amorphous In-Ga-Zn-O (In:Ga:Zn = 1:3:6), O atom (neighbours Ga at 1.86 Å (which has 4 O), Ga at 1.90 Å (4 O), Zn at 2.05 Å (4 O), Zn at 2.10 Å (4 O)), no defects, quench #8 by HSE06 ΔSCF on r²SCAN geometries (remark: not checked against measurements; a learned potential made the glass) -> O 1s core-level binding energy shift relative to the O average in the defect-free film 1.36 eV
hexagonal Hf in P63/mmc, vacancy-assisted silicon migration, on the Hf sublattice, in a pair with one Hf vacancy by optB86b-vdW on r²SCAN geometries (remark: not checked against measurements) -> migration barrier within the (001) plane 1.00 eV, upper limit on the migration energy for diffusion in all three dimensions 1.14 eV, peak energy of the highest impurity–vacancy exchange step, measured from the most strongly bound impurity–vacancy pair 1.00 eV, impurity–vacancy binding energy (positive if attractive) 0.10 eV
wurtzite GaN with Zn on 25% of the cation sites and Mo on 8.33% of the cation sites, stress-free, one quasi-random Ga32Zn12Mo4N48 cell, uniform polarization reversal through the layered hexagonal structure by HSE06 on r²SCAN+rVV10 geometries (remark: not checked against measurements; an electronic state is unsure; a structure has almost no gap, so the k-mesh may be too coarse; a structure wasn't relaxed in its final electronic state) -> transition-state energy for polarization switching, relative to the initial polar state 334.3 meV per formula unit
pristine TiN(100) after an uptake of 2.8 H atoms nm⁻², recoil ejection of TiH from the surface, 8.873 eV center-of-mass recoil of TiH along the outward normal, with its Ti atom 1.74 Å below the highest atom and 5 Ti-N bonds to the substrate, cell area 0.71 nm², T = 0 K, one trajectory by r²SCAN molecular dynamics -> local moment μ(TiH) (within atomic spheres, t = 8.8 fs) 0.00 μ_B, local moment μ(TiH) (within atomic spheres, t = 19.3 fs) 0.72 μ_B, local moment μ(TiH) (within atomic spheres, t = 29.8 fs) 1.24 μ_B, local moment μ(TiH) (within atomic spheres, t = 44.8 fs) 1.59 μ_B, local moment μ(TiH) (within atomic spheres, t = 64.3 fs) 1.95 μ_B, local moment μ(TiH) (within atomic spheres, t = 91.3 fs) 2.01 μ_B
ZrCp(NMe2)3 adsorbed on fluorinated monoclinic ZrO2(-111), with 18.0 F per nm², non-dissociative adsorption, θ = 0.75 nm⁻² by rev-vdW-DF2//r²SCAN+rVV10 (remark: not checked against measurements; the surface is metastable, as it has a lower form; a bond of the surface opens) -> adsorption energy E_ads (negative = exothermic) -0.95 eV
the aqueous oxidation of the Ge-H bond of Ge(GeH3)(SiH3)2-H (a cluster model of SiGe) by HO2⁻, 3 further explicit waters, etchant at 1 mol/L, one-step oxidation by PBE0-D3(BJ)/SMD//B3LYP-D4 (remark: this method missed its lab check; the change with temperature is unreliable; ωB97M-V's barriers for Ge and SiGe are far above those from measured etch rates) -> decadic logarithm of the Eyring–Polanyi rate per bond in s⁻¹ at 80 °C with etchant at 1 mol dm⁻³ -4.0
a 2-atom Fe cluster on bare rutile TiO2(110), lowest form found, unreacted with the surface by rev-vdW-DF2 (remark: the same calculation in r2SCAN+rVV10 missed its lab check; depends on the slab's thickness) -> E_b = [n E_adatom/slab − E_cluster/slab − (n − 1) E_slab]/n 0.07 eV, detachment energy of one atom to an isolated adatom 0.15 eV, E/atom above the bulk metal 2.07 eV, cluster binding energy per atom with respect to atoms in vacuum (> 0 if bound) 2.96 eV
hydroxylated (0001) surface of α-Al2O3 at a bridging OH coverage of 15.3 nm⁻², band of the Hf-O stretch of OH bonded to Hf (mixed with the symmetric Al-O stretch of OH bonded to two Al and Hf; one mode per cell) at the reacting site after the step O-HfCl3* + H2O → O-HfCl2(OH)* + HCl (earlier: HfCl4 binds at O-H and loses Cl as HCl), 1.4 nm² supercell by DFT (PBEsol) (remark: not checked against measurements; the product may have lower forms; less sure, as it couples to atoms that were held; rough, from few k-points) -> in-plane IR intensity per cell (x + y) 2.0 km/mol
cubic BN in F-43m, PKA on the N sublattice, single 29.7 eV recoil event in a 184-atom cell at 0 K, 4-fold B coordination, launched ~3° from [100] and 52° from the vector to a bonded neighbour, initial line of flight passing 0.2 Å from the N atom 3.6 Å ahead by r²SCAN molecular dynamics -> elapsed time t at peak PE 65.5 fs, distance of the primary knock-on atom (PKA) from its initial position when the potential energy is highest 3.16 Å, shortest B-B interatomic distance in the supercell during the trajectory 2.25 Å, closest approach between any boron atom and any nitrogen atom in the cell 1.20 Å, shortest N-N interatomic distance in the supercell during the trajectory 1.18 Å
rutile SnO2 in P42/mnm, N on O's site next to N on O's site, charge +1, spin 1/2, about C1 symmetry, nucleus: Sn with 5 O at 2.05 to 2.10 Å and 1 N at 2.17 Å, 2.95 Å from the atom with the most spin by hybrid DFT (HSE06) (remark: this charge is never the stable one; the isotropic part lacks core polarization) -> smallest-magnitude ¹¹⁹Sn A-tensor principal component -423 MHz, principal ¹¹⁹Sn hyperfine coupling constant of intermediate magnitude -425 MHz, largest-magnitude ¹¹⁹Sn A-tensor principal component -500 MHz
zinc-blende InP in F-43m, C on P's site next to O on P's site, charge 0, atom: In with 1 C at 2.18 Å and 2 P at 2.55 to 2.56 Å, 2.2 Å from the defect by DFT (r2SCAN) -> ground-state Bader charge of In 0.88 e, change in In Bader charge relative to the perfect crystal 0.06 e
V_Si near the interface of SiO2 on strain-relaxed Si0.5Ge0.5(001), 8.9 Å from interface 2 on the Si0.5Ge0.5 side, at a site with 2 Ge and 2 Si nearest neighbours by DFT (r2SCAN) (remark: one site in one model; not converged with the cell's size; the same calculation in HSE06 missed its lab check) -> ε(0/-1) − E_VBM, Si0.5Ge0.5 0.09 eV, ε(-1/-2) − E_VBM, Si0.5Ge0.5 0.35 eV
oxygen interstitial (O_i) in the vicinity of the SiO2–4H-SiC(1-100) interface, a-SiO2, 0.1 Å from interface 2, bonding 3 Si (charge +2) / 2 Si (charge -2), E_F = E_v of 4H-SiC, vs. the O2 molecule by DFT (r2SCAN) (remark: one site in one model; its rebonding leaves an atom further out short of a bond; its depth differs with its charge; not checked against measurements) -> formation energy of the defect with charge q = -2 3.80 eV
InAlP2 in P-4m2, Zr on Al's site by r²SCAN with HSE06 band edges + a polaron self-interaction correction (remark: this method missed its lab check on levels) -> E_ZPL (hole capture, initial charge 0) 1.45 eV, relaxation energy for hole capture in charge state 0 0.13 eV, emission bandwidth at 300 K for hole capture by a center of charge 0 0.19 eV
AlCl2(H2O)–NH2 + H2O (aqueous Al–N cleavage, AlN cluster model), 3 extra explicit H2O, pure water, hydrolysis reaction by r²SCAN-D4/SMD//B3LYP-D4 (remark: this method missed its lab check; the metal has fewer neighbors than in many solids, so may react far more easily than its film; the metal may hold too few waters; ωB97M-V's barriers on metals are below measured ones) -> Gibbs free energy of activation ΔG‡ at 25 °C for the greatest climb from the reactants or any previously reached minimum 35.4 kJ/mol, log10 of the pseudo-first-order Eyring rate constant per bond in s⁻¹ at 25 °C in pure water 6.6
subsurface interstitial N under the ferromagnetic Co(0001) surface, the most weakly bound atom of an adsorbed layer of 4.2 N atoms/nm² (2 per cell), with the others left on the surface, most stable site up to 2.15 Å deep by BEEF-vdW on rescaled rev-vdW-DF2 geometries (remark: the same calculation in rev-vdW-DF2 missed its lab check on pure metals) -> energy with respect to surface-adsorbed N 0.94 eV